Computed values

| Crystal | Symmetry | Functional | Remark | Bulk modulus K [GPa] |
|---|---|---|---|---|
| Pb₃CuNb₁₂ | Fm-3 | PET-MAD-S 1.6 (machine-learned potential) | - | 132 |
| Zn₂HgSSe₂ | I-4m2 | Stillinger-Weber (force field) | - | 69 |
| RbKMg6Cd2P6 | Fmm2 | PET-MAD-S 1.6+D3(BJ) (machine-learned potential) | - | 34 |
| Ni₃Pd₂Pt₂Fe₃ | P4mm | DFT (PBEsol) | - | 223 |
| Pd₂Ge₃ | Pnma | SevenNet-0 (machine-learned potential) | doubtful: it relaxed to a cell whose proportions differ from the given one's by over 8% | 95 |
| Ni2Zr3Ge4 | C2/m | DFT (PBEsol) | - | 148 |
| Zn₃Cd₂S₄Se | Imm2 | Stillinger-Weber (force field) | - | 73 |
| PdV₂ | P4/nmm | PET-OMat-S (machine-learned potential) | - | 173 |
| ZnPt₃Ti₂ | C2/m | DFT (PBEsol) | - | 214 |
| Al₃Ga₅Sb₈ | Cm | PET-MAD-S 1.6 (machine-learned potential) | - | 50 |
| CoSc₂As | Amm2 | PET-OMat-S (machine-learned potential) | - | 102 |
| Fe₂MoV₅ | I4/mmm | DFT (PBEsol) | - | 239 |